Calculated properties

wurtzite GaN with Sc on 16.7% of the cation sites, with the dopants filling whole columns along c, stress-free, Ga40Sc8N48 cell, single domain by r2SCAN+rVV10 (remark: this method missed its lab check) => piezoelectric coefficient d33 5.5 pm/V, piezoelectric coefficient d31 -2.4 pm/V, piezoelectric coefficient d15 -3.4 pm/V, d33,f with in-plane substrate clamping, along c 3.78 pm/V
SiClOC(CH₃)(CHC(CH₃)(O))* → SiOC(CH₃)(CHC(CH₃)(O))* + Cl* on the Si-terminated PtSi(011) surface (b < a < c) by rev-vdW-DF2 (remark: this method missed its lab check) => activation energy from the adsorbed reactant 0.41 eV
(Zn, Zr)-codoped w-AlN with Zn on 16.7% and Zr on 16.7% of cation sites, zero stress, one Al₃₂Zn₈Zr₈N₄₈ special quasirandom structure (SQS) by r2SCAN+rVV10 (remark: this method missed its lab check) => ε∞ perpendicular to c 5.24, electronic dielectric constant along [0001] 5.43
gas-phase dissociative electron attachment e⁻ + GeH2(py) → GeH(py)⁻ + H, py: pyridine by ωB97M-V//ωB97X-D3(BJ) (remark: not checked against measurements; spin-contaminated) => 0 K thermochemical limit for the reaction 2.24 eV
single Co atom on S-deficient freestanding monolayer 1T-ZrS₂, one S atom removed from the top surface by r2SCAN+rVV10 (remark: this method missed its lab check) => binding energy at the global-minimum site with respect to the free atom, positive if bound 4.48 eV, relative energy of the permeation transition state (reference: isolated atom) -2.28 eV, energy relative to bulk Co at its deepest site 0.41 eV, formation energy of the pass-through transition state, referenced to bulk Co 2.61 eV, ΔE_min (ref. adatom on pristine sheet) -0.68 eV, transition-state energy of through-layer migration, adatom on the pristine layer as reference 1.52 eV
interstitial O₂ molecule in amorphous In-Ga-Zn oxide (In:Ga:Zn = 2:3:1) by HSE (remark: a learned potential made the glass; not checked against measurements, and a related check on crystals missed) => σ[ε(0/-2)] across void-adjacent sites 0.16 eV, σ[ε(0/-1)] across void-adjacent sites 0.23 eV, σ[ε(-1/-2)] across void-adjacent sites 0.26 eV
a-In-Ga-O (cation ratio In:Ga = 1:1), O atom (bonded to 1 In and 2 Ga; 2.84 Å from the defect) at interstitial H (charge -1; as H on metal; nearest metals In at 1.8 Å, Ga at 2.3 Å, Ga at 2.9 Å, In at 3.0 Å and Ga at 3.2 Å) by r²SCAN (remark: not checked against measurements; a learned potential made the glass; usually not the lowest form at this charge; without the cell's charged background, about 0.2 eV higher per unit of positive charge; with the core hole its sign may differ) => ΔEB(O 1s, initial state) with respect to the pristine-film O average -0.10 eV, initial-state ΔBE(O 1s) vs. the same atom without the defect -0.35 eV
copper (No. 225), sulfur interstitial at an edge dislocation with Burgers vector b = 1/2⟨110⟩, dislocation with b = 1/2⟨110⟩ lying along ⟨112⟩ in the (111) slip plane, defect–image distance 8.7 Å along the line by GGA-PBEsol => shortest interatomic distance to S at the core 2.15 angstrom, q_Löwdin(S) at the dislocation core -0.66 e, distance of the lowest-energy site from the dislocation core centre 1.0 angstrom, ΔV/V (Voronoi) of its most favorable site in the clean core 3.1 %
N_O defect in a-In-Ga-Zn-O with a cation ratio of In:Ga:Zn = 3:1:2, mean over 3 sites with 2 In + 1 Ga + 1 Zn around the defect's anion, Fermi level at the conduction band minimum, against ½N2 and ½O2 by HSE (remark: a learned potential made the glass; not checked against measurements, and a related check on crystals missed) => ΔEf (charge -1) 3.71 eV
low-density amorphous structure of InGaZnO₄ at 4.75 grams per cubic centimetre, Ga atom (bonded to 5 O; to 4 O without the defect; 3.96 Å from the defect) at an O vacancy (charge +2; the missing O was bonded to 1 In, 1 Ga and 1 Zn; nearest metals Zn at 2.0 Å, In at 2.3 Å, Ga at 2.9 Å, Zn at 3.2 Å and Ga at 3.3 Å) by r²SCAN (remark: not checked against measurements; a learned potential made the glass; without the cell's charged background, about 0.2 eV higher per unit of positive charge; with the core hole its sign may differ) => ΔEB(Ga 1s, initial state) with respect to the pristine-film Ga average 0.23 eV, initial-state ΔBE(Ga 1s) vs. the same atom without the defect 0.18 eV
H_O (one H on an O site) in amorphous In-Ga-Zn oxide with In:Ga:Zn = 2:1:1, mean of the values at the individual sites by HSE06 (relaxed in HSE06) + transition-state theory with r2SCAN prefactors (remark: a learned potential made the glass; not checked against measurements) => base-10 logarithm of the transition-state-theory rate (per second) of the lowest-barrier H hop between metal neighbors, q = +1, 100 °C -9.9, base-10 logarithm of the transition-state-theory rate (per second) of the lowest-barrier H hop between metal neighbors, q = +1, 250 °C -3.3, base-10 logarithm of the transition-state-theory rate (per second) of the lowest-barrier H hop between metal neighbors, q = +1, 400 °C 0.4
breaking of the Mo-O bond in a cluster model of MoO₃, MoO₂(OH)-OMoO₂OH, on reaction with F⁻ in the aqueous phase, with 3 extra explicit water molecules and 1 M etchant, route where the new group first attaches to the metal by LC-ωPBE-D3(BJ)/SMD//B3LYP-D4 (remark: this method missed its lab check; includes the metal's uptake of water; the metal may hold too few waters; forms with a further bridge, which can be much lower, were left out) => Gibbs free energy of the reactant complex relative to the separated reactants at 25 °C -19.9 kJ/mol, free energy of TS1 (Mo–F formation with H transfer) relative to the isolated reactants at 25 °C -2.5 kJ/mol, Gibbs energy with respect to the infinitely separated reactants of the intermediate with the bond intact and a new group other than water coordinated to the metal at 25 °C -26.7 kJ/mol, relative Gibbs energy of the post-reaction complex (25 °C, separated reactants as zero) -10.2 kJ/mol
H abstraction from N₂H₄* to give NH₂NH* and H* on Mo(110) bearing 1.1 PhEt per nm², 1.75 nm² cell, PhEt: ethylbenzene by harmonic transition-state theory on RPBE//rev-vdW-DF2 (remark: any barrier to entering the layer is left out) => log10(sr) at 300 °C, with sr the reactive sticking coefficient without blocking by the layer -2.6
amorphous SiO₂ surface with an OH density of 4.1 nm⁻², reaction Ru(chd)(CO)3 → Ru(chd)(CO)2* + CO (Ru(chd)(CO)3 = tricarbonyl(1,3-cyclohexadiene)ruthenium) at a full inhibitor layer of trimethoxy(propyl)silane (bound by Si(nPr)(OMe)3 + H* → SiC5H13O2* + CH4O; 2.8 per nm²), less one molecule per cell,, supercell area 1.45 nm², p_gas = 10 Pa by transition-state theory on r2SCAN+rVV10 (remark: not checked against measurements; an unconfirmed saddle; one patch of a glass that a learned potential made; the separated products may be too high; the slab has a lower form; with estimated vibrations) => log10(net TOF / s⁻¹) at 150 °C, without competing reactions -12.3, log10(net TOF / s⁻¹) at 250 °C, without competing reactions -10.3, log10(net TOF / s⁻¹) at 350 °C, without competing reactions -8.9
the gas-phase reaction Mg(nPr)Cl → MgCl + nPr by ωB97M-V//PBE0-D3(BJ) (remark: not checked against measurements) => bond dissociation enthalpy (BDE) at 298 K 251.2 kJ/mol, Gibbs free energy of reaction at 298 K and 1 bar 205 kJ/mol, Gibbs free energy of reaction at 500 K and 1 bar 171 kJ/mol, Gibbs free energy of reaction at 700 K and 1 bar 138 kJ/mol
self-trapped holes (peroxide, charge state +2) in amorphous Ga-Zn-O (Ga:Zn = 5:1), on atoms within a few Å of an O site at the top of the valence band, originally bonded to Ga at 1.86 Å, Zn at 1.96 Å, Zn at 1.97 Å, Ga at 2.14 Å by DD-PBE0 (remark: a learned potential made the glass; not checked against measurements, and a related check on crystals missed; one site in one model) => trap depth Ec − Et (0/2+) 2.99 eV, trap level Et − Ev (0/2+) 1.70 eV
non-crystalline In–Ga–Zn oxide with [In]:[Ga]:[Zn] = 5:1:6, O atom (bonded to 2 In, 1 Ga and 1 Zn; 2.97 Å from the defect) at an O vacancy holding two H (charge +2; as one H on metal and a hydroxyl; the missing O was bonded to 1 In and 3 Zn; nearest metals Zn at 1.8 Å, In at 2.0 Å, Zn at 2.4 Å, Zn at 2.4 Å and In at 3.6 Å) by LAK on r2SCAN geometries (remark: such values missed their lab check; a learned potential made the glass; includes a lasting rearrangement of the glass) => ¹⁷O quadrupole coupling constant (C_Q) -1.66 MHz
ethylenediamine-promoted Si–Ge bond hydrolysis of the SiGe cluster model SiH₂(GeH₃)-GeH₃ in water, 3 additional explicit H₂O, etchant at 1 mol L⁻¹, associative reaction path by ωB97M-V/SMD//B3LYP-D4 (remark: this method missed its lab check; ωB97M-V's barriers for Ge and SiGe are far above those from measured etch rates) => activation free energy at 25 °C (largest rise from the reactants or any earlier minimum) 69.5 kJ/mol, log10 of the per-bond transition state theory rate in s⁻¹ at 25 °C in 1 M etchant 0.6, common logarithm of the per-bond second-order rate constant k2 in L mol⁻¹ s⁻¹ (Eyring theory, 25 °C, infinite dilution) 0.6
isolated neutral Ge–Tl atom pair, lowest-lying electronic state obtained by scalar-relativistic r2SCAN => energy of the highest occupied orbital at an internuclear distance of 0.35 Å -3.67 eV, energy of the highest occupied orbital at an internuclear distance of 0.4 Å -4.98 eV, energy of the highest occupied orbital at an internuclear distance of 0.45 Å -2.44 eV, energy of the highest occupied orbital at an internuclear distance of 0.5 Å -2.93 eV, energy of the highest occupied orbital at an internuclear distance of 0.6 Å -2.38 eV, energy of the highest occupied orbital at an internuclear distance of 0.7 Å -2.14 eV
abstraction reaction RuCl₄ + SiH₃ → RuCl₃ + SiH₃Cl in the gas phase by CCSD(T)//ωB97X-D3(BJ) (remark: the same calculation in ωB97M-V missed its lab check on activation energies; a ground state's spin is unsure; its basis overbinds saddles with such heavy atoms, so the barrier is probably too low) => ΔH‡ for the quartet channel at T = 298 K referenced to the isolated reactants -211.1 kJ/mol
Sc-doped wurtzite GaN with Sc on 33.3% of cation sites, confined to alternate (0001) planes, no applied stress, Ga₃₂Sc₁₆N₄₈ supercell, polarization reversed uniformly by way of the layered hexagonal phase by r2SCAN+rVV10 (remark: not checked against measurements) => energy barrier for polarization reversal 214.9 meV per formula unit, energy of the polarization-reversed state with respect to the starting state, for a fixed dopant arrangement 0.2 meV per formula unit
Ge(100)(2×1) with two H atoms per dimer (one on each Ge), etch step (*Ge)2(*GeH)GeF + H2O(g) → (*Ge)(*GeH)GeF(OH) + *GeH (H2O breaking the Ge-Ge back bond), simulation box with 1.28 nm² in-plane area by HSE06-D3(BJ)//r2SCAN+rVV10 (remark: its k-points omit Γ, so the gap may be too wide) => theoretical band gap of the thin slab before the reaction step, including surface states 1.75 eV, pre-reaction highest occupied energy level of the slab with respect to vacuum -5.41 eV, pre-reaction lowest unoccupied energy level of the slab with respect to vacuum -3.66 eV, theoretical Eg of the thin slab at the TS, surface states included 1.64 eV, theoretical E_gap (thin slab, incl. surface states, products adsorbed) 1.78 eV
monoclinic (P21/c) ZrO2 with Y on 6.25% of the cation sites and compensating vacancies on 1.56% of the O sites, clamped to the polar phase's (001) plane at +1% biaxial strain, in its own lowest orientation, one quasi-random Zr30Y2O63 cell by DFT-LDA (remark: not checked against measurements) => smallest of the three pseudocubic lattice parameters 5.082 angstrom, intermediate edge length of the pseudocubic cell 5.224 angstrom, longest edge of the pseudocubic cell 5.273 angstrom
β-Si₃N₄(0001) surface terminated with 6.0 OH nm⁻² and 6.0 NH nm⁻², MoO2Cl2 adsorbed on a full inhibitor layer of (dimethylamino)trimethylsilane (bound by SiMe3(NMe2) + H* → SiC3H9* + C2H7N; 2.0 per nm²), less one molecule per cell,, 1.50 nm² of surface per supercell by transition-state theory on r2SCAN+rVV10 (remark: not checked against measurements; the slab has a lower form; with estimated vibrations) => Arrhenius activation energy Ea,des for desorption of the intact molecule, T = 400 °C 0.76 eV, log10 of the frequency factor for molecular desorption in s⁻¹ at 400 °C 17.0, log10 of the rate constant for non-dissociative desorption in s⁻¹ at 250 °C 9.7, log10 of the rate constant for non-dissociative desorption in s⁻¹ at 400 °C 11.3, log10 of the rate constant for non-dissociative desorption in s⁻¹ at 550 °C 12.3